Computed values

Li<sub>2</sub>TiN<sub>2</sub> (#164) | PBEsol-1/2 | excess of the least direct gap over the band gap in PBEsol-1/2: 0.58 eV
ZnGa<sub>2</sub>SiAs<sub>4</sub> (#82) | r²SCAN | density: 5.00 g/cm³ | energy above competing phases: 10 meV/atom | cohesive energy: 3.27 eV/atom